{"compound": "interstitial Ir in amorphous Ta3N5", "system": "for q = +1, averaged over cells with only the lowest-energy site of each counted", "method": "r²SCAN", "remark": "a learned potential made the glass", "net Bader charge of Ir [e]": 0.54, "total magnetisation [Bohr magnetons]": 0.0}
{"compound": "interstitial Ir in amorphous Ga2O3", "system": "net charge 0, mean of the cells", "method": "r²SCAN", "remark": "a learned potential made the glass", "q_Bader(Ir) at the migration saddle [e]": 0.31, "net spin moment at the transition state of migration [Bohr magnetons]": 1, "Ir nearest-neighbor distance at the top of the migration barrier [angstrom]": 1.93, "transition-state strain energy of the glass matrix for migration [eV]": 5.21}